First-principles data

## polar orthorhombic Hf₀.₂₅Zr₀.₇₅O₂ (space group 29) with cation-site Al at 6.25% and compensating O vacancies on 1.56% of the O sublattice, zero stress, one Zr₂₃Hf₇Al₂O₆₃ special quasirandom structure (SQS)
HSE06 results
remark: not checked against measurements
Hill bulk modulus: 192 GPa
Hill shear modulus: 87 GPa

## amorphous In-Ga-Zn-O (In:Ga:Zn = 5:1:3), O atom (bonded to 1 In and 3 Zn; 3.92 Å from the defect) at interstitial H (charge -1; as a hydroxyl; nearest metals Zn at 2.6 Å, In at 2.6 Å, Ga at 2.6 Å, Zn at 2.6 Å and Ga at 2.7 Å)
r2SCAN results
remark: not checked against measurements; a learned potential made the glass; it may ionize in a larger cell; metals trap two of the electrons, and in HSE06 such forms are almost never as stable as charge +1; includes a lasting rearrangement of the glass; without the cell's charged background, about 0.2 eV higher per unit of positive charge; with the core hole its sign may differ
initial-state O 1s binding-energy shift (relative to its element's mean in the defect-free film): 0.00 eV
initial-state O 1s binding-energy shift (relative to the same atom without the defect): 0.03 eV

## Sc-doped tetragonal (P42/nmc) ZrO₂ with Sc on 12.5% of cation sites and compensating vacancies on 3.12% of O sites, in-plane lattice fixed to the polar phase's (001) plane at +2% biaxial strain, most stable orientation of this phase, one Zr₂₈Sc₄O₆₂ special quasirandom structure
r2SCAN+rVV10 results
remark: not checked against measurements; the tetragonal cell is distorted, and is tetragonal only on average
mean optical permittivity: 4.74

## 4H-SiC(000-1), with one H on each top C atom, etch step (*Si)3CH + O(g) → (*Si)3C• + OH(g) (O• taking H), 0.98 nm² cell
r2SCAN+rVV10 results
remark: this method missed its lab check on barriers; its electronic state is in doubt; on the hexagonally stacked one of this polytype's two terraces; semilocal DFT tends to lower or remove radicals' barriers
reverse barrier (from the adsorbed products): 0.41 eV
overall barrier (largest rise from any state to a later one, desorption included): 0.42 eV

## amorphous In-Ga-Zn-O (In:Ga:Zn = 2:1:1), In atom (bonded to 6 O at 2.07 to 2.23 Å) (the higher in coupling of 2 such), melt-quench model no. 8, without defects
r2SCAN with semicore states results
remark: such values missed their lab check, which had only other elements; a learned potential made the glass; the sign means little, as η is near 1
quadrupole coupling C_Q of ¹¹⁵In: 138 MHz

## ferroelectric orthorhombic hafnium oxide, pair made of magnesium on the hafnium site and a vacancy on the oxygen sublattice (Mg_Hf–V_O), charge +1, spin 1/2, on the O site with 3 Hf at a mean 2.10 Å, about C1 symmetry, nucleus: O with 4 Hf at 2.14 to 2.21 Å, 2.69 Å from the atom with the most spin
HSE06 results
remark: this charge is never the stable one; the electron may be partly the host's own
isotropic ¹⁷O hyperfine coupling a: -4.43 MHz
axial ¹⁷O hyperfine coupling b (A∥ = a + 2b): -4.61 MHz
quadrupole coupling eQVzz/h of ¹⁷O: -1.76 MHz
field-gradient asymmetry η: 0.39
net spin on the atom (in its Voronoi cell): 0.023 electrons
net s spin on the atom (in its PAW sphere): 0.001 electrons

## oxidation of the Ge–Si bond in the SiGe cluster model GeH(SiH₃)₂-SiH₃ by ClO⁻ in water, stepwise oxidative pathway, 1 M etchant, 3 added explicit waters
ωB97M-V/C-PCM//B3LYP-D4 results
remark: this method missed its lab check
Gibbs energy of the reactant complex relative to the separated reactants (25 °C): 36.6 kJ/mol
Gibbs energy of the first transition state relative to the separated reactants (Si-O forms, 25 °C): 40.7 kJ/mol
Gibbs energy of the intermediate relative to the separated reactants (with the bond whole, 25 °C): 37.8 kJ/mol
Gibbs energy of the second transition state relative to the separated reactants (Ge-O forms, Ge-Si breaks and O-Cl breaks, 25 °C): 50.8 kJ/mol
Gibbs energy of the product complex relative to the separated reactants (25 °C): -382.8 kJ/mol

## m-zirconia, pair made of fluorine on the oxygen site and nitrogen on the oxygen site (F_O–N_O), charge -1, spin 1/2, on the O site with 4 Zr at a mean 2.21 Å and the O site with 3 Zr at a mean 2.09 Å, about C1 symmetry, nucleus: Zr with 6 O at 2.10 to 2.30 Å and 1 F at 2.18 Å, with the most spin
DD-PBE0 on HSE06 geometries results
remark: hardly checked against measurements for such a metal; much of the isotropic part may be the PAW potential's error; the isotropic part is numerically unsure by about 3 MHz; the orbital term is left out, and may be large; the isotropic part lacks core polarization
isotropic ⁹¹Zr hyperfine coupling a: 54.6 MHz